First-principles data

Ni5Cu (P-6m2)
functional: DFT-r2SCAN
electronic DOS in a window of about ±0.2 eV centered on the Fermi energy: 1.222 states/eV per atom
spin polarization near EF: -75.98 %
largest on-site spin moment: 0.770 μB

TiGa7 (Fm-3m), -0.5% equibiaxial strain in (001)
functional: HSEsol
electronic DOS in a window of about ±0.2 eV centered on the Fermi energy: 0.454 states/eV per atom
strain-induced change in total energy: 0.278 meV per atom
mean biaxial stress (tension positive): -0.503 GPa

CoNi3SiGe (P-6m2)
functional: DFT-PBEsol
electronic DOS in a window of about ±0.2 eV centered on the Fermi energy: 0.649 states/eV per atom

CrIr (P4/mmm), lattice parameters set to VIr values
functional: DFT-r2SCAN
electronic DOS in a window of about ±0.2 eV centered on the Fermi energy: 0.936 states/eV per atom
mean Fermi velocity ⟨vF⟩: 5.024 10⁵ m/s
spin polarization near EF: 34.46 %
C12: -0.22 GPa
C13: 168.2 GPa
C33: 364.8 GPa

Cu2Au3Ge (Cmmm)
functional: DFT (LDA)
electronic DOS in a window of about ±0.2 eV centered on the Fermi energy: 0.278 states/eV per atom

TiSiGe (Amm2)
functional: DFT-r2SCAN
electronic DOS in a window of about ±0.2 eV centered on the Fermi energy: 0.249 states/eV per atom

PuCl3 (P63/m)
functional: DFT-PBEsol
remark: doubtful
electronic DOS in a window of about ±0.2 eV centered on the Fermi energy: 2.176 states/eV per atom
spin polarization near EF: 100 %

V2MoCrN4 (P-6m2)
functional: r²SCAN+rVV10
electronic DOS in a window of about ±0.2 eV centered on the Fermi energy: 0.471 states/eV per atom

Pd2PtC2 (C2)
functional: DFT-PBEsol
electronic DOS in a window of about ±0.2 eV centered on the Fermi energy: 0.445 states/eV per atom

Cr3Co (Pm-3n), uniaxial strain ε = -0.8% along [001]
functional: DFT-HSE06
electronic DOS in a window of about ±0.2 eV centered on the Fermi energy: 0.407 states/eV per atom
spin polarization near EF: 43.25 %
largest on-site spin moment: 1.912 μB

CuMo8 (I4/mmm), uniaxial [110] strain of +1.5%, laterally clamped
functional: MS0
electronic DOS in a window of about ±0.2 eV centered on the Fermi energy: 0.735 states/eV per atom
strain-induced change in total energy: 3.463 meV per atom
uniaxial tensile stress (negative in compression): 5.245 GPa

HfPd7 (Fm-3m)
functional: DFT-HSE06
electronic DOS in a window of about ±0.2 eV centered on the Fermi energy: 0.341 states/eV per atom